monoclinic Sb4Te3Se3 (space group No. 8) | optB86b-vdW | density ρ: 6.15 g/cm^3 | formation energy ΔEcp relative to the most competing phases: 1 meV per atom